First-principles data

crystal  symmetry  system  method  result
InGaZnO4  P2/m, No. 10  Si_Ga–Si_Ga pair, Ga and Zn ordered in rows, charge +2, Ci but nearly C2h symmetry  HSE06 at r2SCAN's lattice  mean Si–O bond length over 4 bonds for the other of the two Si atoms in the defect 1.651 angstrom; interatomic distance d_Si–O averaged over 4 O atoms adjacent to one member of the defect's Si pair 1.650 angstrom
cubic Y2O3  -  V_Y–Si_Y pair, charge -2, C1 symmetry  PBEsol at r2SCAN's lattice  interatomic distance d_Si–O from the defect Si, averaged over 4 adjacent O atoms 1.691 angstrom